First-principles data

formula  symmetry  system  theory  result
Se  Pm-3m  +3.6% biaxial strain in the (001) plane, other dimensions held  PBE+SOC  electronic density of states near the Fermi level (within about 0.2 eV) 0.593 states/eV per atom; mean in-plane stress (negative in compression) 4.454 GPa
TaMoS4  P-6m2  +2% biaxial strain in the (0001) plane  PW91  electronic density of states near the Fermi level (within about 0.2 eV) 0.400 states/eV per atom
AuPt  P4/mmm, No. 123  -  PBEsol  electronic density of states near the Fermi level (within about 0.2 eV) 0.827 states/eV per atom; mean Fermi speed 4.871 10⁵ m/s
WNbO4  Cmmm, No. 65  -1.6% (100) biaxial strain  LDA  electronic density of states near the Fermi level (within about 0.2 eV) 0.450 states/eV per atom; strain energy per atom 13.70 meV per atom; mean in-plane stress (negative in compression) -12.31 GPa